We ran transition-state theory on optB88-vdW//r²SCAN+rVV10 on the reaction Hf(NMe2)4 → C8H23HfN4* + H* (by C-H scission; Hf(NMe2)4 = tetrakis(dimethylamido)hafnium) at a full inhibitor layer of acetic acid (bound by AcOH → C2H3O2* + ½ H2; 7.2 per nm²) on Pt(111) (clean surface) (1.67 nm² surface unit cell, gas-phase pressure of 10 Pa) (remark: not checked against measurements; a product has no bond to the surface, and might desorb; an inhibitor lifts off the surface, over an unknown barrier; an unconfirmed saddle; includes a rearrangement of the surface; the inhibitors move aside, over an unknown barrier; with estimated vibrations) and found that its log10(k_rev/s⁻¹) at 250 °C is -0.9.

We ran transition-state theory on optB88-vdW//r²SCAN+rVV10 on the reaction C5H13O2Si* → C3H7* + C2H6O2Si* at a full inhibitor layer of trimethoxy(propyl)silane (bound by Si(nPr)(OMe)3 → SiC5H13O2* + CH3O*; 1.3 per nm²) on bare TiSi2 (C54) (001) (1.57 nm² supercell) (remark: r2SCAN+rVV10 missed its lab check on layers' densities and losses; other bonds change too; the products may lie far above their lowest places; the slab has a lower form; with estimated vibrations) and found that its log10(k_rev/s⁻¹) at 250 °C is 3.3.

When the reaction [C2H3O2]* + WF6 → F* + [C2H3O2]WF5* at a full inhibitor layer of acetic acid (bound by AcOH → C2H3O2* + ½ H2; 7.4 per nm²), less one molecule per cell, on bare W(110) (1.48 nm² cell, gas at 10 Pa) is calculated with transition-state theory on r²SCAN+rVV10 (remark: not checked against measurements; a higher saddle may lie on the way; an unconfirmed saddle; with estimated vibrations), the log10(k_rev/s⁻¹) at 400 °C is -0.6.

We ran transition-state theory on rev-vdW-DF2//r²SCAN+rVV10 on the reaction HfCp(NMe2)3 → C11H22HfN3* + H* (by C-H scission; HfCp(NMe2)3 = (cyclopentadienyl)tris(dimethylamido)hafnium) at a full inhibitor layer of (dimethylamino)dimethyl(octyl)silane (bound by SiMe2(nOct)(NMe2) → SiC12H28N* + ½ H2; 1.3 per nm²) on bare Cu(111) (1.48 nm² cell, gas at 10 Pa) (remark: not checked against measurements; a product has no bond to the surface, and might desorb; the inhibitors move aside, over an unknown barrier; with estimated vibrations) and found that its log10(k_rev/s⁻¹) at 250 °C is 10.3.